- cubic elemental tantalum (Ta) (No. 229), interstitial Cr diffusion: r2SCAN (remark: not checked against measurements) solution energy at the highest saddle (against bulk Cr) 4.09 eV
- TaN (P-62m), Al migration by the interstitial mechanism: optB86b-vdW on r2SCAN geometries (remark: not checked against measurements; may not be converged with the cell's size; a lower path may be missing) solution energy at the highest saddle (against bulk Al) 9.49 eV
- HfB2 (P6/mmm), Ti migration by the interstitial mechanism: RPBE on r2SCAN geometries (remark: not checked against measurements; may not be converged with the cell's size) solution energy at the highest saddle (against bulk Ti) 12.88 eV
- tetragonal moly disilicide (MoSi$_2$) (No. 139), interstitial Fe diffusion: optB86b-vdW on r2SCAN geometries (remark: not checked against measurements; may not be converged with the cell's size) solution energy at the highest saddle (against bulk Fe) 5.70 eV
- hexagonal hafnium metal (Hf) (No. 194), interstitial Pd diffusion: RPBE on r2SCAN geometries (remark: not checked against measurements) solution energy at the highest saddle (against bulk Pd) 1.76 eV
- hexagonal titanium diboride (TiB$_2$) (No. 191), interstitial Pt diffusion: optB86b-vdW on r2SCAN geometries (remark: not checked against measurements; may not be converged with the cell's size) solution energy at the highest saddle (against bulk Pt) 11.81 eV
- hexagonal zirconium boride (ZrB$_2$) (No. 191), interstitial Mg diffusion: r2SCAN (remark: not checked against measurements; may not be converged with the cell's size) solution energy at the highest saddle (against bulk Mg) 12.67 eV
- cubic columbium (Nb) (No. 229), interstitial Be diffusion: PBEsol on r2SCAN geometries (remark: not checked against measurements) solution energy at the highest saddle (against bulk Be) 2.50 eV